DFT results

monoclinic CoGe (C2/m), (100) surface, 11.4 Å film by PET-OMat-S (machine-learned potential) => specific surface energy 1.7 J/m^2
alpha-VSO5, neutral O-site vacancy (1-fold site), 28 atoms per supercell by r2SCAN => net spin magnetisation per cell 6 Bohr magnetons
tetragonal WSi2, Re substitutional on W, 1 out of 9 by MACE-MPA-0 (machine-learned potential) => energy of substitution 0.1 eV
FeB-type HfSi by LAK => density of states within about 0.4 eV of the Fermi energy 0.239 states/eV per atom